Calculated properties

When hydroxylated α-Al2O3(1-102), with 4.1 terminal OH and 4.1 bridging OH per nm², after adsorbing 4.9 HF per nm² (1.22 nm² slab cell) is calculated with r2SCAN+rVV10 (remark: from a provisional projection; the starting surface has a lower form), the mean ICOHP in the starting surface of the oxygen–aluminum back bonds that remain intact, surface O subsequently bonded to 1 added H is -5.54 eV and the final-state average ICOHP of the unbroken back bonds to Al of surface O atoms having 1 added H neighbours is -4.09 eV.